1. m-hafnium oxide, C–Y complex (C<sub>O</sub>–Y<sub>Hf</sub>), charge 0, spin 1/2, on the O site with 3 Hf at a mean 2.08 Å, about C1 symmetry, nucleus: O with 3 Hf at 2.04 to 2.13 Å, 2.71 Å from the atom with the most spin: HSE06 (remark: the sign means little, as η is near 1) quadrupole coupling eQVzz/h of ¹⁷O -0.78 MHz, field-gradient asymmetry η 0.96